{"compound": "ZrS2 (zirconium disulfide)", "system": "ultrathin sheet, -1.5% uniaxial strain along a shortest lattice vector", "method": "PET-MAD-S 1.6 (machine-learned potential)", "remark": "without LO-TO splitting", "highest-frequency Γ mode without LO–TO splitting [1/cm]": 343}
{"compound": "1T-hafnium diselenide", "system": "-0.5% biaxial strain in the (0001) plane", "method": "PBE+D3(BJ)", "strain energy Es [meV/atom]": 0.748, "average in-plane normal stress (+ tensile, − compressive) [GPa]": -0.722}